Simulation summary

Within r2SCAN meta-GGA, La2PdAu2 intermetallic in No. 12 is found to have a La-5d N(EF) per eV per La atom of 0.84, a La-4f N(EF) per eV per La atom of 0.088, a Pd-4d N(EF) per eV per Pd atom of 0.098 and an Au-5d N(EF) per eV per Au atom of 0.049.